{"compound": "added fluorine atom in amorphous W64B20N16", "system": "most favorable site in a single supercell, 2.10, 2.38 and 2.39 Å from nearby W atoms, zero-point energy not included", "method": "DFT (r2SCAN)", "remark": "not checked against measurements; a cell of the glass isn't fully settled; a most stable site has a host atom moved to another place, and a lower one may have been missed; a learned potential made the glass", "energy change per atom on dissolving from F2 gas into the most stable site [eV]": -2.22}